Calculated properties

We ran r²SCAN on an O atom (bonded to 1 In and 1 Ga; to 2 In and 1 Ga without the defect; 3.52 Å from the defect) at an O vacancy (charge 0; the missing O was bonded to 4 In; nearest metals In at 1.7 Å, In at 2.1 Å, In at 2.5 Å, In at 2.6 Å and Ga at 3.8 Å) in a-In-Ga-O (cation ratio In:Ga = 1:1) (remark: not checked against measurements; a learned potential made the glass; includes a lasting rearrangement of the glass; with the core hole its sign may differ) and found that its initial-state O 1s binding-energy shift (relative to its element's mean in the defect-free film) is -1.13 eV and its initial-state O 1s binding-energy shift (relative to the same atom without the defect) is -0.32 eV. When an O atom (bonded to 1 In, 1 Ga and 1 Zn; 2.98 Å from the defect) at an O vacancy (charge +2; the missing O was bonded to 2 In and 1 Ga; nearest metals Ga at 1.9 Å, In at 2.4 Å, In at 2.6 Å, Ga at 3.5 Å and Ga at 3.5 Å) in a-InGaZnO4 obtained at a quenching rate of 270 K ps⁻¹ is calculated with r²SCAN (remark: not checked against measurements; a learned potential made the glass; without the cell's charged background, about 0.2 eV higher per unit of positive charge; with the core hole its sign may differ), the initial-state O 1s binding-energy shift (relative to its element's mean in the defect-free film) is 0.71 eV and the initial-state O 1s binding-energy shift (relative to the same atom without the defect) is 0.52 eV. When an O atom (bonded to 1 Ga and 2 Zn; 2.69 Å from the defect) at interstitial H (charge -1; as a hydroxyl; nearest metals Ga at 2.3 Å, Zn at 2.5 Å, Ga at 2.8 Å, Zn at 2.8 Å and Ga at 2.9 Å) in amorphous mixed oxide of indium, gallium and zinc in the atomic proportions 1:3:2 is calculated with r²SCAN (remark: not checked against measurements; a learned potential made the glass; metals trap two of the electrons, and in HSE06 such forms are almost never as stable as charge +1; without the cell's charged background, about 0.2 eV higher per unit of positive charge; with the core hole its sign may differ), the initial-state O 1s binding-energy shift (relative to its element's mean in the defect-free film) is -0.68 eV and the initial-state O 1s binding-energy shift (relative to the same atom without the defect) is 0.04 eV. We ran r²SCAN on an O atom (bonded to 3 In and 1 Zn; 3.43 Å from the defect) at interstitial H (charge -1; as a hydroxyl; nearest metals Ga at 2.4 Å, Zn at 2.5 Å, Ga at 2.8 Å, Ga at 2.9 Å and In at 3.0 Å) in amorphous In-Ga-Zn oxide (In:Ga:Zn = 4:2:3) (remark: not checked against measurements; a learned potential made the glass; it may ionize in a larger cell; metals trap two of the electrons, and in HSE06 such forms are almost never as stable as charge +1; includes a lasting rearrangement of the glass; without the cell's charged background, about 0.2 eV higher per unit of positive charge; with the core hole its sign may differ) and found that its initial-state O 1s binding-energy shift (relative to its element's mean in the defect-free film) is -0.06 eV and its initial-state O 1s binding-energy shift (relative to the same atom without the defect) is -0.36 eV. When an O atom (bonded to 1 In, 1 Ga and 1 Zn; 3.03 Å from the defect) at interstitial H (charge -1; as H on metal; nearest metals In at 1.7 Å, In at 2.0 Å, Ga at 2.6 Å, Ga at 2.7 Å and Ga at 3.5 Å) in amorphous mixed oxide of indium, gallium and zinc in the atomic proportions 3:2:1 is calculated with r²SCAN (remark: not checked against measurements; a learned potential made the glass; usually not the lowest form at this charge; without the cell's charged background, about 0.2 eV higher per unit of positive charge; with the core hole its sign may differ), the initial-state O 1s binding-energy shift (relative to its element's mean in the defect-free film) is -0.83 eV and the initial-state O 1s binding-energy shift (relative to the same atom without the defect) is 0.05 eV. When an O atom (bonded to 1 In, 1 Ga and 2 Zn; 3.70 Å from the defect) at interstitial H (charge +1; as a hydroxyl; nearest metals Ga at 2.4 Å, Zn at 2.6 Å, Zn at 2.8 Å, Ga at 2.8 Å and In at 3.0 Å) in amorphous mixed oxide of indium, gallium and zinc in the atomic proportions 1:1:2 is calculated with r²SCAN (remark: not checked against measurements; a learned potential made the glass; without the cell's charged background, about 0.2 eV higher per unit of positive charge; with the core hole its sign may differ), the initial-state O 1s binding-energy shift (relative to its element's mean in the defect-free film) is 0.35 eV and the initial-state O 1s binding-energy shift (relative to the same atom without the defect) is 0.24 eV. When an O atom (bonded to 3 In and 1 Ga; 3.99 Å from the defect) at interstitial H (charge +1; as a hydroxyl; nearest metals In at 2.4 Å, In at 2.6 Å, In at 2.7 Å, In at 2.7 Å and Ga at 2.9 Å) in a-In-Ga-O (cation ratio In:Ga = 2:1) is calculated with r²SCAN (remark: not checked against measurements; a learned potential made the glass; without the cell's charged background, about 0.2 eV higher per unit of positive charge; with the core hole its sign may differ), the initial-state O 1s binding-energy shift (relative to its element's mean in the defect-free film) is 0.26 eV and the initial-state O 1s binding-energy shift (relative to the same atom without the defect) is 0.18 eV. When an O atom (bonded to 3 Ga; 3.60 Å from the defect) at interstitial H (charge +1; as a hydroxyl; nearest metals Ga at 2.5 Å, Ga at 2.7 Å, Ga at 2.8 Å, Ga at 2.8 Å and Ga at 2.8 Å) in amorphous Ga2O3 is calculated with r²SCAN (remark: not checked against measurements; a learned potential made the glass; without the cell's charged background, about 0.2 eV higher per unit of positive charge; with the core hole its sign may differ), the initial-state O 1s binding-energy shift (relative to its element's mean in the defect-free film) is 0.28 eV and the initial-state O 1s binding-energy shift (relative to the same atom without the defect) is 0.29 eV.